Q: What does transition-state theory on ωB97M-V//r²SCAN+rVV10 give for the reaction [C4H8O]* + Ru(chd)(CO)3 → [C4H8O]Ru(chd)(CO)2* + CO (Ru(chd)(CO)3 = tricarbonyl(1,3-cyclohexadiene)ruthenium) at a full inhibitor layer of butanal (bound by butanal → C4H8O*; 0.9 per nm²) on a-Si3N4 surface bearing 4.3 NH2 groups and 4.3 NH groups per nm² (1.16 nm² cell, gas at 10 Pa) (remark: not checked against measurements; a structure isn't fully relaxed; from a constrained structure, not a true saddle; its edge-sharing tetrahedra may be unusually reactive; one patch of a glass that a learned potential made; the slab has a lower form; with estimated vibrations)?
A: The log10 of the rate constant of the reaction from the adsorbed state in s⁻¹ (250 °C) is -27.4.

Task: estimate the transition-state theory on rev-vdW-DF2//r²SCAN+rVV10 result for the reaction Ru(tmm)(CO)3 → Ru(tmm)(CO)2* + CO (Ru(tmm)(CO)3 = tricarbonyl(trimethylenemethane)ruthenium) at a full inhibitor layer of aniline (bound by aniline + OH* → C6H6N* + H2O; 4.5 per nm²), less one molecule per cell, on amorphous Al2O3 with 7.2 OH per nm² (1.11 nm² cell, gas at 10 Pa) (remark: not checked against measurements; from a constrained structure, not a true saddle; one patch of a glass that a learned potential made; the slab has a lower form; with estimated vibrations).
Answer: log10 of the rate constant of the reaction from the adsorbed state in s⁻¹ (250 °C) -21.9

Task: estimate the transition-state theory on rev-vdW-DF2//r²SCAN+rVV10 result for the reaction SiCl4 → SiCl3* + Cl* on dried amorphous SiO2, with strained, exposed Si and 1.4 free OH per nm² (1.45 nm² cell, gas at 10 Pa) (remark: this method missed its lab check on sticking probabilities; one patch of a glass that a learned potential made; the slab has a lower form; with estimated vibrations).
Answer: log10 of the rate constant of the reaction from the adsorbed state in s⁻¹ (250 °C) 2.4

Task: estimate the transition-state theory on rev-vdW-DF2//r²SCAN+rVV10 result for the reaction Hf(NEtMe)4 → Hf(NEtMe)3* + NEtMe* (Hf(NEtMe)4 = tetrakis(ethylmethylamido)hafnium) on Ru(0001) with O adatoms occupying 25% of the hcp hollow sites in a (2×2) array (1.01 nm² cell, gas at 10 Pa) (remark: this method missed its lab check on sticking probabilities; crowded by its periodic images).
Answer: log10 of the rate constant of the reaction from the adsorbed state in s⁻¹ (250 °C) 11.5

Task: estimate the transition-state theory on ωB97M-V//r²SCAN+rVV10 result for the reaction O-[C4H12NSi]* + Hf(NMe2)4 → O-Hf(NMe2)3* + [C4H12NSi]NMe2 (Hf(NMe2)4 = tetrakis(dimethylamido)hafnium) at a full inhibitor layer of bis(dimethylamino)dimethylsilane (bound by SiMe2(NMe2)2 + H* → SiC4H12N* + C2H7N; 1.7 per nm²), less one molecule per cell, on amorphous HfO2 with 6.7 OH per nm² (1.19 nm² cell, gas at 10 Pa) (remark: not checked against measurements; from a constrained structure, not a true saddle; one patch of a glass that a learned potential made; with estimated vibrations).
Answer: log10 of the rate constant of the reaction from the adsorbed state in s⁻¹ (250 °C) -4.4

Task: estimate the transition-state theory on rev-vdW-DF2//r²SCAN+rVV10 result for the reaction [C2H5S]* + Hf(NMe2)4 → NMe2* + [C2H5S]Hf(NMe2)3 (Hf(NMe2)4 = tetrakis(dimethylamido)hafnium) at a full inhibitor layer of diethyl sulfide (bound by Et2S → C2H5S* + C2H5*; 2.7 per nm²), less one molecule per cell, on W (110), bare (1.48 nm² cell, gas at 10 Pa) (remark: not checked against measurements; from a constrained structure, not a true saddle; the products lie above the transition state; with estimated vibrations).
Answer: log10 of the rate constant of the reaction from the adsorbed state in s⁻¹ (250 °C) -3.8

Q: What does transition-state theory on optB88-vdW//r²SCAN+rVV10 give for the reaction [C4H9S]* + Hf(OtBu)4 → OtBu* + [C4H9S]Hf(OtBu)3* (Hf(OtBu)4 = tetrakis(tert-butoxo)hafnium) at a full inhibitor layer of butanethiol (bound by BuSH → C4H9S* + ½ H2; 6.1 per nm²), less one molecule per cell, on Cu (111), bare (1.48 nm² cell, gas at 10 Pa) (remark: not checked against measurements; a higher saddle may lie on the way; a surface atom is drawn up, over an unknown barrier; an inhibitor lifts off the surface, over an unknown barrier; an unconfirmed saddle; with estimated vibrations)?
A: The log10 of the rate constant of the reaction from the adsorbed state in s⁻¹ (250 °C) is -9.6.